We ran PET-MAD-S 1.6 (machine-learned potential) on rhombohedral SnPbSe₂ (R3̄m, No. 166) (-1.2% biaxial strain parallel to (101̄0)) and found that its volume is 28.2 Å³/atom.
When InB4P5 (Cm) is calculated with GFN1-xTB (tight binding), the volume is 14.3 Å³/atom.
When orthorhombic ordered Mg₀.₄Cd₀.₆O (Imm2, No. 44) is calculated with MACE-MPA-0 (machine-learned potential), the volume is 14.9 Å³/atom.
When monoclinic ordered SnSe₀.₇₅Te₀.₂₅ (Pm, No. 6) is calculated with rev-vdW-DF2, the volume is 28.6 Å³/atom.